Computed values

LaOBr (101) surface [P4/nmm, no. 129], 14.3 Å slab by SevenNet-0 (machine-learned potential) => surface energy per unit area 0.59 J/m^2
TiMoSn (110) surface [I4/mmm, no. 139], 4.4 Å slab by SevenNet-0 (machine-learned potential) => surface energy per unit area 1.27 J/m^2
CdZn<sub>2</sub>O<sub>3</sub> (110) surface [I4/mmm, no. 139], 4.5 Å slab by MACE-MPA-0 (machine-learned potential) => surface energy per unit area 0.42 J/m^2
YNi4GaAl2 [R-3m], (11-20) surface, 10.0 Å film by DFT (PBEsol) => surface energy per unit area 1.75 J/m^2
V<sub>3</sub>S<sub>4</sub> (010) surface [C2/m, no. 12], 4.8 Å slab by DFT (PBEsol) (remark: not the ground state) => surface energy per unit area 1.01 J/m^2
V2MoO6 [P42/mnm], (001) surface, 12.3 Å film by MACE-MPA-0 (machine-learned potential) => surface energy per unit area 1.15 J/m^2
Hf<sub>2</sub>Zr<sub>2</sub>N<sub>3</sub> (110) surface [C2/m, no. 12], 9.2 Å slab by PET-MAD-S 1.6 (machine-learned potential) => surface energy per unit area 2.51 J/m^2
BeZnS<sub>2</sub> (010) surface [Pmn2<sub>1</sub>, no. 31], 21.7 Å slab by DFT (PBEsol) => surface energy per unit area 0.59 J/m^2
Mg<sub>3</sub>Ir<sub>2</sub>Ag (110) surface [P4/mmm, no. 123], 6.7 Å slab by hybrid DFT (HSE06) (remark: doubtful: it includes the strain energy of another functional's geometry) => surface energy per unit area 1.65 J/m^2
CoAuSn4 [R-3m], (10-10) surface, 7.7 Å film by SevenNet-0 (machine-learned potential) => surface energy per unit area 0.55 J/m^2
Mn2Fe3 [C2/m], (100) surface, 11.5 Å film by DFT (PBEsol) => surface energy per unit area 3.29 J/m^2
TiNbGe (001) surface [I4/mmm, no. 139], 14.2 Å slab by hybrid DFT (HSE06) (remark: doubtful: it includes the strain energy of another functional's geometry) => surface energy per unit area 1.67 J/m^2
KTlCl<sub>2</sub> (110) surface [Fm-3m, no. 225], 8.0 Å slab by WC (remark: doubtful: it includes the strain energy of another functional's geometry) => surface energy per unit area 0.25 J/m^2
Ga2BP3 [Cm], (010) surface, 5.4 Å film by PET-OMat-S (machine-learned potential) => surface energy per unit area 0.83 J/m^2
Ta4Co5 [I4/mmm], (100) surface, 16.0 Å film by DFT (r2SCAN) (remark: doubtful: it includes the strain energy of another functional's geometry) => surface energy per unit area 3.25 J/m^2
MgSc<sub>2</sub>N (11-20) surface [P6<sub>3</sub>/mmc, no. 194], 8.0 Å slab by GAM (remark: doubtful: it includes the strain energy of another functional's geometry) => surface energy per unit area 1.47 J/m^2
U<sub>2</sub>Ir<sub>2</sub>In (100) surface [P4/mbm, no. 127], 3.8 Å slab by DFT (PBEsol) => surface energy per unit area 1.87 J/m^2
MnIr<sub>2</sub>Ni<sub>6</sub> (001) surface [P-1, no. 2], 21.6 Å slab by MACE-MPA-0 (machine-learned potential) (remark: not the ground state) => surface energy per unit area 2.56 J/m^2
Y2Ni2Cu3 [C2/m], (100) surface, 13.2 Å film by HISS (remark: doubtful: it includes the strain energy of another functional's geometry) => surface energy per unit area 1.09 J/m^2
LaYBiTe (11-20) surface [R3m, no. 160], 9.0 Å slab by DFT (r2SCAN) => surface energy per unit area 0.87 J/m^2
Mn<sub>5</sub>ZnGa<sub>2</sub> (100) surface [I4/mmm, no. 139], 7.5 Å slab by DFT (PBEsol) (remark: doubtful: the cells may be in different spin or electronic states, so their differences needn't come from the stated change) => surface energy per unit area 2.16 J/m^2
Zr2TiGa2 [P4/mbm], (101) surface, 5.0 Å film by DFT (r2SCAN) (remark: doubtful) => surface energy per unit area 2.03 J/m^2
TiTa2NbC4 [P4mm], (110) surface, 8.8 Å film by DFT (PBEsol) => surface energy per unit area 1.77 J/m^2
PdHg (001) surface [P2<sub>1</sub>3, no. 198], 13.0 Å slab by WC (remark: doubtful: it includes the strain energy of another functional's geometry) => surface energy per unit area 1.23 J/m^2